Simulation summary

- ScMgAg4 in Cmmm, orthorhombic: r²SCAN (remark: metallic, and in good metals electrons carry most of the heat) ratio of bulk to shear moduli (K/G) 3.26, longitudinal elastic wave velocity (vl) 4.05 km s⁻¹, speed of sound (transverse waves) 1.89 km s⁻¹, mean sound velocity vm 2.13 km s⁻¹, Debye temp. 241 K, amorphous limit of the lattice thermal conductivity 0.63 W m⁻¹ K⁻¹
- Ca2Pd3AgAl4 in P-4m2, tetragonal: r²SCAN (remark: metallic, and in good metals electrons carry most of the heat) ratio of bulk to shear moduli (K/G) 4.67, longitudinal elastic wave velocity (vl) 4.64 km s⁻¹, speed of sound (transverse waves) 1.89 km s⁻¹, mean sound velocity vm 2.14 km s⁻¹, Debye temp. 238 K, amorphous limit of the lattice thermal conductivity 0.65 W m⁻¹ K⁻¹
- Ba5PdAg2 in C2/c, monoclinic: r²SCAN (remark: metallic, and in good metals electrons carry most of the heat) ratio of bulk to shear moduli (K/G) 2.50, longitudinal elastic wave velocity (vl) 2.27 km s⁻¹, speed of sound (transverse waves) 1.16 km s⁻¹, mean sound velocity vm 1.30 km s⁻¹, Debye temp. 111 K, amorphous limit of the lattice thermal conductivity 0.21 W m⁻¹ K⁻¹
- Pt7Cu2 in P-31m, trigonal: r²SCAN (remark: metallic, and in good metals electrons carry most of the heat) ratio of bulk to shear moduli (K/G) 3.10, longitudinal elastic wave velocity (vl) 4.34 km s⁻¹, speed of sound (transverse waves) 2.06 km s⁻¹, mean sound velocity vm 2.32 km s⁻¹, Debye temp. 282 K, amorphous limit of the lattice thermal conductivity 0.79 W m⁻¹ K⁻¹